crystal & case & theory & remark & result \\
\hline
free-standing (101) slab of polar orthorhombic (Pca21) ZrO$_{2}$ with 8 cation layers & polar c axis, 1 O replaced by N on the positive surface and as many H⁺ adsorbed on the negative surface per 37 Å² cell & r2SCAN+rVV10 & the same calculation in HSE06 missed its lab check; sensitive to the arrangement of H; the k-mesh can miss a band edge & ionisation energy (from the bulk band edge, polarization's positive face) 6.47 eV; ionisation energy (from the bulk band edge, polarization's negative face) 6.03 eV \\
a free-standing (001) film of 3 cation layers cut from polar orthorhombic (Pca21) HfO2 & polar axis c, with 1 × (OH⁻ added on the positive face and H⁺ added on the negative face) per 26 Å² cell & r2SCAN+rVV10 & not checked against measurements; sensitive to the arrangement of H; the k-mesh can miss a band edge & ionisation energy (polarization's positive face) 6.15 eV; ionisation energy (polarization's negative face) 6.39 eV; electron affinity (polarization's positive face) 2.42 eV; electron affinity (polarization's negative face) 2.66 eV; calculated band gap (counting any surface states) 3.73 eV \\
Pbcn Hf$_{0.5}$Zr$_{0.5}$O$_{2}$ (001) slab in vacuum (5 cation layers) & clean slab, Hf and Zr on alternating planes, indexed to a 5.0 × 5.7 × 5.2 Å bulk cell & r2SCAN+rVV10 & the same calculation in HSE06 missed its lab check; the k-mesh can miss a band edge & ionisation energy (from the bulk band edge, mean of both faces) 7.48 eV \\